compound, space group, case, theory, peak τ-scaled power factor σS²/τ at 300 K under the constraint abs(S) ≥ 100 μV K⁻¹ [×10¹⁰ W/(m K² s)], peak τ-scaled power factor σS²/τ at 600 K under the constraint abs(S) ≥ 100 μV K⁻¹ [×10¹⁰ W/(m K² s)]
PtSiSb, Pbca, electrons as charge carriers, HSE06 with spin–orbit coupling, 5.7, 15